DFT results

In2ZnTe2S2 in P1
functional: r2SCAN+rVV10
band centre from the valence band top (filled shells, Te 5s): -10.69 eV
electrons per atom (filled shells, Te 5p): 4.5
band centre from the valence band top (filled shells, Te 5p): -2.11 eV
electrons per atom (filled shells, S 3p): 4.8
band centre from the valence band top (filled shells, S 3p): -2.89 eV

CsKSiTeS2 in C2/m
functional: r2SCAN+rVV10
band centre from the valence band top (filled shells, Te 5s): -9.85 eV
electrons per atom (filled shells, Te 5p): 4.8
band centre from the valence band top (filled shells, Te 5p): -1.03 eV
electrons per atom (filled shells, S 3p): 4.9
band centre from the valence band top (filled shells, S 3p): -2.61 eV

ScBi2K3Te6 in C2/m
functional: r2SCAN+rVV10
band centre from the valence band top (filled shells, Sc 3d): -1.55 eV
electrons per atom (filled shells, Te 5s): 1.8
band centre from the valence band top (filled shells, Te 5s): -10.00 eV
electrons per atom (filled shells, Te 5p): 4.8
band centre from the valence band top (filled shells, Te 5p): -1.51 eV

TiInRb2I6 in P-1
functional: r2SCAN+U+rVV10
band centre from the valence band top (filled shells, Ti 3d): -2.00 eV
electrons per atom (filled shells, I 5p): 5.5
band centre from the valence band top (filled shells, I 5p): -2.17 eV

ThAuNaTe3 in Cmcm
functional: r2SCAN+rVV10
band centre from the valence band top (filled shells, Te 5s): -10.92 eV
electrons per atom (filled shells, Te 5p): 4.5
band centre from the valence band top (filled shells, Te 5p): -2.38 eV

Bi2CsBr7 in P-1
functional: r2SCAN+rVV10
band centre from the valence band top (filled shells, Br 4p): -1.40 eV

KCsSiTeSe2 in P-1
functional: r2SCAN+rVV10
band centre from the valence band top (filled shells, Te 5s): -10.40 eV
electrons per atom (filled shells, Te 5p): 4.5
band centre from the valence band top (filled shells, Te 5p): -1.89 eV
electrons per atom (filled shells, Se 4p): 4.9
band centre from the valence band top (filled shells, Se 4p): -1.45 eV

defect chalcopyrite zinc indium telluride
functional: r2SCAN+rVV10
band centre from the valence band top (filled shells, Te 5s): -10.84 eV
electrons per atom (filled shells, Te 5p): 4.5
band centre from the valence band top (filled shells, Te 5p): -2.24 eV

Ca2TlCs3Br9 in P-3m1
functional: r2SCAN+rVV10
band centre from the valence band top (filled shells, Br 4p): -2.25 eV

PaAgNa2Br8 in P2/m
functional: r2SCAN+rVV10
band centre from the valence band top (filled shells, Br 4p): -2.48 eV

Co5GaS8 in F-43m
functional: r2SCAN
band centre from the valence band top (filled shells, S 3p): -4.51 eV

FrZnCmTe3 in Cmcm
functional: r2SCAN+rVV10
band centre from the valence band top (filled shells, Te 5s): -10.46 eV
electrons per atom (filled shells, Te 5p): 4.8
band centre from the valence band top (filled shells, Te 5p): -1.78 eV